Calculated properties

TlScSeS (space group P2/m), periodic 1/1 multilayer
functional: PBE
mean atomic volume: 25.2 Å³ per atom

WNbS2Se2 (space group Pm), periodic 1/1 multilayer
functional: GFN1-xTB (tight binding)
density of states N(E) averaged over approximately EF ± 0.4 eV: 0.507 states/eV per atom
arithmetic mean of the Voigt and Reuss shear moduli: 30.56 GPa
VRH Young's modulus: 79.19 GPa

BiNaTe2 (space group I41/amd)
functional: r2SCAN+rVV10
remark: doubtful
harmonic average of the effective mass of holes over crystal directions: 0.712 m_e

ordered EuS0.5Te0.5 (space group P4/mmm)
functional: LDA (VWN)
computed VBM–CBM gap: 0.00 eV